Computed values

r2SCAN+rVV10+SOC predicts that AgPbSeF (space group P4/nmm) has a V/N of 20 A^3/atom. PBEsol gives CuMo3 (space group Pm-3n) a total EPC strength λ of 0.594 and a 300 K electron mean free path of 3.414 nm. r2SCAN predicts that NaMgRhH6 (space group F-43m) has a CBM effective mass of 0.49 m0. r2SCAN predicts that 3R-CuInO2 (remark: doubtful) has a total (electronic + ionic) dielectric constant of 8. PBEsol gives Cu5Rh (space group R32) (remark: without LO-TO splitting) an ω_max(Γ) of 266 cm-1. HSE06 predicts that NbAu3Se4 (space group P-43m) (remark: without LO-TO splitting) has an ω_max(Γ) of 276 cm-1. PBEsol predicts that AgLi2PS4 (space group I-42m) has a stiffness matrix element C13 of 34.70 GPa, a stiffness matrix element C33 of 47.32 GPa, a stiffness matrix element C44 of 14.81 GPa, a VRH Poisson's ratio of 0.350, a longitudinal sound velocity v_l (polycrystalline) of 4.541 km/s and a v_t (polycrystal) of 2.180 km/s. LAK gives Ti4GeC2P (space group P-6m2) a V/N of 13 A^3/atom.